Computed values

formula	symmetry	system	theory	remark	formation energy with Fermi level in mid gap [eV]
delta-uranium trioxide	-	Sb_U defect, in equilibrium with the host's decomposition products	r²SCAN with HSE06 band edges	The perfect crystal gains by a distortion that a defect or a carrier set off in another calculation, so it is probably unstable at 0 K, and these numbers are for the undistorted form	1.24
DyRbS$_2$	R$\bar{3}$m	Fe dopant on a Dy site, optimal growth conditions for forming the defect	r²SCAN+rVV10 with HSE06 band edges	-	1.61
AuAlTe2	Ibam, no. 72	Sb_Te defect, at the allowed chemical potentials that minimize its formation energy	r²SCAN+rVV10 with HSE06 band edges	-	1.28
Ti2Pt2SnSi	Pm, no. 6	Al_Si defect, Wyck. 1a, frac. coords. 0.25 0 0.24, most defect-favoring growth limit	r²SCAN with HSE06 band edges	-	-0.28
Zn2Si2AsP3	C2, no. 5	V_Zn defect, at the allowed chemical potentials that minimize its formation energy	r²SCAN with HSE06 band edges	further charges may be stable	1.82
Sr2ScGaO5	Ima2	Eu on Sr's site, in the growth that favours it most	r²SCAN with HSE06 band edges	-	-0.10
magnesium germanium nitride (MgGeN2)	I-42d, no. 122	V_Mg defect, in equilibrium with the host's decomposition products	r²SCAN with HSE06 band edges	further charges may be stable	5.37
Ba3MgNb2O9	P-3m1	K on Ba's site, site 2d at 1/3 2/3 0.33, in the growth that favours it most	r²SCAN with HSE06 band edges	-	-0.15
α-Ge3N4	-	neodymium substitutional on germanium, 6c site at fractional coordinates (0.08, 0.51, 0), chemical potentials from the compound's predicted decomposition products	r²SCAN with HSE06 band edges	-	3.78
BaSr3F8	Pm-3m, no. 221	Tb_Sr defect, at the allowed chemical potentials that minimize its formation energy	r²SCAN with HSE06 band edges	further charges may be stable	-2.61
BaCuSeF	P4/nmm, no. 129	V_Cu defect, at the allowed chemical potentials that minimize its formation energy	r²SCAN with HSE06 band edges	-	-0.80
HgCdSeS	R3m, no. 160	vanadium substitutional on cadmium, at the allowed chemical potentials that minimize its formation energy	r²SCAN+rVV10 with HSE06 band edges	further charges may be stable	0.84